A neutral palladium vacancy (next to 8 Pd and 4 Ti) in Sc-Ti-Pd compound ScTiPd₆ in P4/mmm (32-atom cell) was studied in AM05 (remark: doubtful), where its DOS within ~0.4 eV of EF equals 0.514 states/eV per atom.